With TASK on r2SCAN geometries, we obtain for 3C-SiC:Zn (F-43m, [Zn] = 1.5×10²¹ cm⁻³, 3.12% of C sites) (periodic array of neutral dopants, at the undoped r2SCAN lattice, no spin-orbit coupling) (remark: not checked against measurements; the valence band edge is ill-defined) a calculated first moment of the lowest majority-spin in-gap impurity band above the VBM of 1.05 eV, a calculated bottom of the lowest majority-spin impurity band in the gap, above the valence band edge of 0.89 eV, a calculated maximum energy of the lowest majority-spin defect band in the gap above the valence band edge of 1.54 eV, an electron filling of the lowest-lying majority-spin impurity band within the bandgap of 100 %, a zinc share of the lowest majority-spin impurity-derived band in the band gap of 29 % and a Zn-neighbor weight of the lowest impurity band in the majority-spin gap of 29 %.

Calculations on MgZnO2 (Pmc21) with W on 6.25% of the Mg sites (1.3×10²¹ cm⁻³) (ordered alloy, periodic array of neutral dopants, at the undoped r2SCAN lattice, site symmetry m, no spin-orbit coupling) with TASK on r2SCAN geometries (remark: not checked against measurements; another form is close in energy, and other methods may prefer it) yield a calculated first moment of the lowest majority-spin in-gap impurity band above the VBM of 2.56 eV, a calculated bottom of the lowest majority-spin impurity band in the gap, above the valence band edge of 2.35 eV, a calculated maximum energy of the lowest majority-spin defect band in the gap above the valence band edge of 2.63 eV, an electron filling of the lowest-lying majority-spin impurity band within the bandgap of 100 %, a tungsten share of the lowest majority-spin impurity-derived band in the band gap of 56 % and a W-neighbor weight of the lowest impurity band in the majority-spin gap of 18 %.

Calculations on 3C-SiC:Tl (F-43m, [Tl] = 3.0×10²¹ cm⁻³, 6.25% of C sites) (periodic array of neutral dopants, at the undoped r2SCAN lattice, no spin-orbit coupling) with TASK on r2SCAN geometries (remark: not checked against measurements; the valence band edge is ill-defined) yield a calculated first moment of the lowest majority-spin in-gap impurity band above the VBM of 1.26 eV, a calculated bottom of the lowest majority-spin impurity band in the gap, above the valence band edge of 0.97 eV, a calculated maximum energy of the lowest majority-spin defect band in the gap above the valence band edge of 1.83 eV, an electron filling of the lowest-lying majority-spin impurity band within the bandgap of 100 %, a thallium share of the lowest majority-spin impurity-derived band in the band gap of 30 % and a Tl-neighbor weight of the lowest impurity band in the majority-spin gap of 26 %.

Calculations on O-doped 3C-SiC (F-43m, 7.6×10²⁰ cm⁻³, 1.56% of Si sites substituted) (periodic array of neutral dopants, at the undoped r2SCAN lattice, site symmetry mm2, no spin-orbit coupling) with TASK on r2SCAN geometries (remark: not checked against measurements) yield a calculated first moment of the lowest majority-spin in-gap impurity band above the VBM of 0.09 eV, a calculated bottom of the lowest majority-spin impurity band in the gap, above the valence band edge of -0.02 eV, a calculated maximum energy of the lowest majority-spin defect band in the gap above the valence band edge of 0.19 eV, an electron filling of the lowest-lying majority-spin impurity band within the bandgap of 100 %, an oxygen share of the lowest majority-spin impurity-derived band in the band gap of 15 % and an O-neighbor weight of the lowest impurity band in the majority-spin gap of 40 %.

Calculations on Si-substituted cubic BN (F-43m) ([Si] = 1.3×10²¹ cm⁻³, 1.56% of N sites) (periodic array of neutral dopants, at the undoped r2SCAN lattice, site symmetry 3m, no spin-orbit coupling) with TASK on r2SCAN geometries (remark: not checked against measurements; another form is close in energy, and other methods may prefer it) yield a calculated first moment of the lowest majority-spin in-gap impurity band above the VBM of 1.34 eV, a calculated bottom of the lowest majority-spin impurity band in the gap, above the valence band edge of 1.11 eV, a calculated maximum energy of the lowest majority-spin defect band in the gap above the valence band edge of 1.68 eV, an electron filling of the lowest-lying majority-spin impurity band within the bandgap of 100 %, a silicon share of the lowest majority-spin impurity-derived band in the band gap of 25 % and a Si-neighbor weight of the lowest impurity band in the majority-spin gap of 31 %.

With LAK on r2SCAN geometries, we obtain for heavily Tl-doped diamond (Fd-3m, doping concentration 2.8 × 10²¹ cm⁻³, 1.56% of C lattice sites) (periodic array of neutral dopants, at the undoped r2SCAN lattice, no spin-orbit coupling) (remark: not checked against measurements; the valence band edge is ill-defined) a calculated first moment of the lowest majority-spin in-gap impurity band above the VBM of 0.54 eV, a calculated bottom of the lowest majority-spin impurity band in the gap, above the valence band edge of 0.30 eV, a calculated maximum energy of the lowest majority-spin defect band in the gap above the valence band edge of 1.30 eV, an electron filling of the lowest-lying majority-spin impurity band within the bandgap of 100 %, a thallium share of the lowest majority-spin impurity-derived band in the band gap of 28 % and a Tl-neighbor weight of the lowest impurity band in the majority-spin gap of 39 %.